Computed values

1. baddeleyite-type hafnium dioxide, point defect Hf_i, q = +2: DFT-r2SCAN (remark: such values missed their lab check, which had only other elements; the frozen core may make Hf's shifts 10 to 20% too large) initial-state Hf 4f binding-energy shift from the perfect crystal (one atom 0.0 Å from the defect's centre) -0.84 eV, initial-state Hf 4f binding-energy shift from the perfect crystal (one atom 2.5 Å from the defect's centre) -0.32 eV, initial-state Hf 4f binding-energy shift from the perfect crystal (one atom 2.8 Å from the defect's centre) 0.10 eV, initial-state Hf 4f binding-energy shift from the perfect crystal (one atom 2.9 Å from the defect's centre) 0.21 eV, initial-state Hf 4f binding-energy shift from the perfect crystal (one atom 3.0 Å from the defect's centre) 0.25 eV, initial-state Hf 4f binding-energy shift from the perfect crystal (one atom 3.2 Å from the defect's centre, the lower in value of 2 sorts there) 0.31 eV
2. amorphous In-Ga-Zn oxide (In:Ga:Zn = 1:4:1), O atom (neighbours Ga at 1.85 Å (which has 4 O), Ga at 1.91 Å (5 O), Ga at 2.05 Å (5 O); 2.34 Å from the defect) at an O vacancy (charge +2; the missing O was bonded to 1 In and 2 Ga; nearest metals Ga at 2.1 Å, Ga at 2.3 Å, Ga at 2.5 Å, In at 2.9 Å and Ga at 2.9 Å): DFT-r2SCAN (remark: not checked against measurements; a learned potential made the glass; without the cell's charged background, about 0.2 eV higher per unit of positive charge; with the core hole its sign may differ) initial-state O 1s binding-energy shift (relative to its element's mean in the defect-free film) 0.64 eV, initial-state O 1s binding-energy shift (relative to the same atom without the defect) 0.58 eV